First-principles data

1. Cd8Tl5Te5F11 (P-4m2, no. 115): r2SCAN+rVV10 volume 23 Å³ per atom
2. film of cubic CaSe(100) on orthorhombic RuSb2(110), fit 2: r2SCAN+rVV10 with HSE06 band edges valence band offset ΔEv (positive if lower in RuSb2) -0.704 eV, conduction band offset ΔEc (positive if lower in RuSb2) 1.62 eV